Compound; Symmetry; System; Functional; Volume per atom [Å³/atom]
stannite Cu2CdSiTe4; I-42m; +1% biaxial strain in the (001) plane; HSE06; 28.5
CrAu3; #221; -; PET-OMat-S (machine-learned potential); 17.4
Cd4Hg2Se2Te3S; #5; -; Stillinger-Weber (force field); 30.3
AuAg3; #139; -; r2SCAN+D3(BJ); 16.9